First-principles data

* LuAgMgCl6 [P312]: r²SCAN+rVV10 formation energy per atom -2.0 eV/atom